DFT results

| Compound | Space group | System | Theory | Result |
|---|---|---|---|---|
| Rb1 Sb1 Te2 | No. 166 | - | r2SCAN+rVV10 | net magnetization 0.00 Bohr magnetons per atom |
| Rh1 Sb3 Ti5 | No. 193 | - | r²SCAN | ΔHf -0.59 eV atom⁻¹ |
| F6 Li5 Na1 | No. 164 | - | HSE06 | V/N 8.8 Å³ per atom |
| Ir1 Sn1 Yb1 | No. 189 | - | r²SCAN | net magnetization 0.00 Bohr magnetons per atom |
| Cu4 Mg5 S7 | No. 164 | - | r²SCAN | V/N 16.3 Å³ per atom |
| Li4BeN2 | R-3m | start: r²SCAN | G₀W₀@r2SCAN | minimum direct gap from r²SCAN-based G₀W₀ 4.28 eV; difference between the direct and fundamental band gaps (G0W0 from r2SCAN) 0.63 eV |
| Ge2 La1 Pt2 | No. 139 | - | r²SCAN | net magnetization 0.00 Bohr magnetons per atom |
| Li3Mn2BeP3 | Imm2 | - | r2SCAN+rVV10 | ρ 2.83 g cm⁻³; cohesive energy Ec 3.57 eV atom⁻¹ |